DFT results

At the the study of adsorption in BEEF-vdW (on RPBE's structures) level, the (001) surface of cesium iridium germanide (CsIr2Ge2) (I4/mmm, No. 139) (slab: large) shows a spread of the adsorption energy of H over BEEF-vdW's ensemble of 0.07 eV, a spread of the adsorption energy of CO over BEEF-vdW's ensemble of 0.24 eV and a spread of the adsorption energy of H less that of CO over BEEF-vdW's ensemble of 0.19 eV.
At the the study of adsorption in BEEF-vdW (on RPBE's structures) level, the (201) surface of Mg-Ag-In compound MgAg6In (P4/mmm, No. 123) shows a spread of the adsorption energy of H over BEEF-vdW's ensemble of 0.07 eV, a spread of the adsorption energy of Cl over BEEF-vdW's ensemble of 0.18 eV and a spread of the adsorption energy of H less that of Cl over BEEF-vdW's ensemble of 0.18 eV.
According to the study of adsorption in BEEF-vdW (on RPBE's structures), the (10-11) surface of Ir4SiTe7 (R3, No. 146) (slab: large) has a spread of the adsorption energy of H over BEEF-vdW's ensemble of 0.08 eV, a spread of the adsorption energy of O over BEEF-vdW's ensemble of 0.24 eV and a spread of the adsorption energy of H less that of O over BEEF-vdW's ensemble of 0.23 eV.
At the the study of adsorption in BEEF-vdW (on RPBE's structures) level, the (001) surface of Nb2SiP3 (P-4m2) (slab: large) shows a spread of the adsorption energy of H over BEEF-vdW's ensemble of 0.06 eV.